Computed values

According to r²SCAN, B20 cobalt monogermanide in #198 has a plasma frequency of 1.22 eV, a rms Fermi velocity of 1.68 ×10⁵ m/s and a resistivity times mean free path of 57.5 ×10⁻¹⁶ Ω m².
At the r²SCAN level, monoclinic Y₅SeS₄ in #12 shows a plasma frequency of 5.14 eV, a rms Fermi velocity of 7.06 ×10⁵ m/s, a resistivity times mean free path of 14.1 ×10⁻¹⁶ Ω m², a lowest plasma frequency of 4.47 eV, a highest plasma frequency of 5.53 eV and a resistivity times mean free path along best axis of 12.6 ×10⁻¹⁶ Ω m².
According to r²SCAN, monoclinic Zr₃Pd₂Pt in #11 has a plasma frequency of 2.57 eV, a rms Fermi velocity of 2.63 ×10⁵ m/s, a resistivity times mean free path of 21.5 ×10⁻¹⁶ Ω m², a lowest plasma frequency of 2.32 eV, a highest plasma frequency of 2.77 eV and a resistivity times mean free path along best axis of 19.2 ×10⁻¹⁶ Ω m².
At the r²SCAN level, V6AlAs in Pm-3 shows a plasma frequency of 3.13 eV, a rms Fermi velocity of 2.03 ×10⁵ m/s, a resistivity times mean free path of 11.0 ×10⁻¹⁶ Ω m² and a spin polarisation of current of -29 %.
At the r2SCAN+rVV10 level, TaMo4Se10 in P1 shows a plasma frequency of 1.63 eV, a rms Fermi velocity of 2.57 ×10⁵ m/s, a resistivity times mean free path of 51.2 ×10⁻¹⁶ Ω m², a lowest plasma frequency of 1.29 eV, a highest plasma frequency of 2.14 eV and a resistivity times mean free path along best axis of 30.2 ×10⁻¹⁶ Ω m².
At the r²SCAN level, rhombohedral LaMgPd₄Sn₂ in #166 shows a plasma frequency of 5.17 eV, a rms Fermi velocity of 6.34 ×10⁵ m/s, a resistivity times mean free path of 12.5 ×10⁻¹⁶ Ω m², a lowest plasma frequency of 3.53 eV, a highest plasma frequency of 5.82 eV and a resistivity times mean free path along best axis of 9.94 ×10⁻¹⁶ Ω m².
At the r²SCAN level, tetragonal BaNiAuGa₂ in #129 shows a plasma frequency of 4.39 eV, a rms Fermi velocity of 5.43 ×10⁵ m/s, a resistivity times mean free path of 14.6 ×10⁻¹⁶ Ω m², a lowest plasma frequency of 2.87 eV, a highest plasma frequency of 4.97 eV and a resistivity times mean free path along best axis of 11.4 ×10⁻¹⁶ Ω m².
At the r²SCAN level, tetragonal NbVRh₂ in #123 shows a plasma frequency of 4.62 eV, a rms Fermi velocity of 4.64 ×10⁵ m/s, a resistivity times mean free path of 12.1 ×10⁻¹⁶ Ω m², a lowest plasma frequency of 3.20 eV, a highest plasma frequency of 5.19 eV and a resistivity times mean free path along best axis of 9.74 ×10⁻¹⁶ Ω m².